First-principles data

According to rSCAN, a (010) slab of ordered Hf0.5Zr0.5O2 (~10 Å thick, indexed on the ordered crystal's axes) has an E_vac − E_VBM of 7.4 eV.
According to rev-vdW-DF2, a 2D form of NbSTe (R3m) (2-layer) has a theoretical band gap of 0.0 eV.
According to r²SCAN, Ti substituting for Nb (site 2 of 2) in Nb2AsP (Pc) (1 in 16) has a lattice parameter a of 4.804 angstrom, a lattice parameter b of 4.803 angstrom, a c-axis length of 6.272 angstrom, a ⟨d⟩ from the doped site to its 6 NNs of 2.570 angstrom and a per-atom volume change ΔV/V0 of -0.161 %.
According to GGA-PBEsol, Ag(111) surface (9.4 Å thick film) has an E_surf of 1.0 J m-2. Experiment gives Ag (Fm-3m) a mean surface energy of 1.14 J/m² (crystal-vapor).
At the GGA-PBEsol level, Pt2Cu3 (R-3m) shows an average volume per atom of 13 Å³/atom.
At the GGA-PBE level, the (11-20) surface of CdAs2O6 (P-31m) (4.9 Å film) (remark: doubtful: it includes the strain energy of another functional's geometry) shows an E_surf of 0.7 J m-2.
At the r²SCAN+D3(BJ) level, a 2D form of 4H(b)-TaSe2 (2-layer) shows a theoretical band gap of 0.0 eV. Measurements on bulk TaSe2 (phase not stated) find a band gap of 0 eV (a metal, no gap).
At the DFT-LDA level, the (001) surface of Co2NiSi6 (Immm) (11.2 Å film) shows a density of states within about 0.2 eV of the Fermi energy of 0.444 states/eV per atom.